Calculated properties

gaseous GaMe2(NMe3), name: dimethyl(trimethylamine)gallium by ωB97M-V//ωB97X-D3(BJ) => root-mean-square radius of the extra electron's orbital in the relaxed anion 2.2 Å
gaseous AlMe(iBu), name: isobutyl(methyl)aluminium by ωB97M-V//ωB97X-D3(BJ) => root-mean-square radius of the extra electron's orbital in the relaxed anion 2.2 Å
gaseous SnMe2(OMe)2, name: dimethoxodimethyltin by ωB97M-V//ωB97X-D3(BJ) => root-mean-square radius of the extra electron's orbital in the relaxed anion 2.0 Å
gaseous InMe2(OtBu), name: (tert-butoxo)dimethylindium by ωB97M-V//ωB97X-D3(BJ) => root-mean-square radius of the extra electron's orbital in the relaxed anion 2.2 Å